Compound  System  Functional  DOS near EF (about ±0.2 eV) [states/eV per atom]  Average vF [10⁵ m/s]  Spin polarisation near the Fermi level [%]  Largest atomic spin magnetic moment [μB]  Magnetocrystalline anisotropy energy density (positive for an easy axis) [MJ/m³]  M_orb for the most magnetic atomic species [μB]
1T-VTe₂  +1% uniaxial strain along [0001], other dimensions held  rev-vdW-DF2  0.739  2.818  7.29  0.807  -1.340  -0.011